Calculated properties

Within GGA-PBE, orthorhombic Ta3VO10 (Amm2) (remark: doubtful) is found to have a hole effective mass (harmonic mean over directions) of 4.707 m_e. Within LDA, monoclinic MgCdZn2O4 (Pm) (+2% uniaxial strain along [001], other dimensions held) is found to have a hole effective mass (harmonic mean over directions) of 0.518 m_e, a strain energy of 2.739 meV per atom and a longitudinal stress in uniaxial tension (+) or compression (−) of 3.809 GPa. Within AM05, orthorhombic AgCu2Br3 (Cmcm) (remark: doubtful: it relaxed to a cell whose proportions differ from the given one's by over 8%) is found to have a hole effective mass (harmonic mean over directions) of 6.364 m_e. Within rev-vdW-DF2, monoclinic ZrO2 (+1.6% biaxial strain in the (010) plane, other dimensions held) (remark: doubtful) is found to have a hole effective mass (harmonic mean over directions) of 2.551 m_e. Within GGA-PBEsol, orthorhombic ordered Ge0.5Si0.5O2 (Cmmm) is found to have a hole effective mass (harmonic mean over directions) of 1.252 m_e. monoclinic Cd2Zn2Se3Te (Pm) was studied in GGA-PBEsol, where its hole effective mass (harmonic mean over directions) equals 0.188 m_e. Within LDA, chalcopyrite CdSiAs2 (I-42d) is found to have a hole effective mass (harmonic mean over directions) of 0.079 m_e. MgZn4O5 (C2/m) (-1.5% biaxial strain in the (001) plane, other dimensions held) was studied in r2SCAN+D4 (remark: doubtful), where its hole effective mass (harmonic mean over directions) equals 0.877 m_e. Within r²SCAN, tetragonal K4PbTe3 (I4/mcm) is found to have a hole effective mass (harmonic mean over directions) of 0.235 m_e. Within GGA-PBEsol, trigonal SnSi5C6 (P3m1) is found to have a hole effective mass (harmonic mean over directions) of 0.608 m_e. Within r2SCAN+D3(BJ), monoclinic ordered In0.25Ga0.75Se (Cm) (+1.6% biaxial strain in the (100) plane, other dimensions held) is found to have a hole effective mass (harmonic mean over directions) of 0.261 m_e, a strain energy of 4.421 meV per atom and a mean in-plane stress σ∥ (positive = tensile) of 1.761 GPa. orthorhombic K2AuAs (Cmcm) (-1% biaxial strain in the (001) plane) was studied in GGA-PBE (remark: doubtful), where its hole effective mass (harmonic mean over directions) equals 1.340 m_e. rock-salt SrTe (Fm-3m) (+3% biaxial strain in the (001) plane) was studied in GGA-PBE, where its hole effective mass (harmonic mean over directions) equals 0.366 m_e, its strain energy equals 15.60 meV per atom and its mean in-plane stress σ∥ (positive = tensile) equals 2.044 GPa. monoclinic Al6P3AsSb2 (Pm) was studied in GGA-PBEsol, where its hole effective mass (harmonic mean over directions) equals 0.271 m_e. Within GGA-PBEsol, tetragonal Pb2HfZrO6 (P4/mmm) (remark: doubtful) is found to have a hole effective mass (harmonic mean over directions) of 1.605 m_e. Within GGA-PBE, Cu2GaAlO4 (P-3m1) (remark: doubtful) is found to have a hole effective mass (harmonic mean over directions) of 2.132 m_e.